| Compound | Space group | System | Theory | Remark | Result |
|---|---|---|---|---|---|
| RaPbSi<sub>2</sub>O<sub>6</sub> | Cmcm | at a temperature of 300 K | r2SCAN | - | median group velocity of heat-carrying phonons along the direction of lowest thermal conductivity 1.6 km/s |
| MgIr<sub>4</sub> | I4/m | - | r2SCAN | - | electric field gradient V<sub>zz</sub> at Ir 7.44 ×10²¹ V/m²; asymmetry parameter of the electric field gradient at Ir 0.67 |
| TiTaPt<sub>6</sub> | P4/mmm | - | r²SCAN + SOC | - | magnetocrystalline anisotropy energy per unit volume 0.054 MJ/m³; E<sub>MAE</sub> 0.042 meV per magnetic atom |
| P63/mmc Co(0001) on Fm-3m VN(100) | - | - | r²SCAN+rVV10 | - | work of separation 2.79 J/m2 |
| Fm-3m NdTe(100) on R-3m Ti8C5(01-12) | - | - | r²SCAN+rVV10 | - | work of separation 1.39 J/m2; Φ(NdTe) − Φ(Ti<sub>8</sub>C<sub>5</sub>) -0.19 eV |
| Bi4GeTe6S | P-3m1 | holes | HSE06 + SOC | - | thermopower at room temperature for a doping level of 1e+21 cm⁻³ 6 uV/K |
| BaSi2O2N2 | Pbcn | K on Ba's site, in the growth that favours it most | r²SCAN with HSE06 band edges | further charges may be stable | formation energy ΔE<sub>f</sub> with the Fermi level at the center of the bandgap 0.67 eV |
| La2IrCu2 | C2/m | 193Ir Mössbauer spectrum | r2SCAN | - | iridium quadrupole splitting Δ -5.26 mm/s; electric field gradient V<sub>zz</sub> at Ir -31.2 ×10²¹ V/m²; asymmetry parameter of the electric field gradient at Ir 0.77 |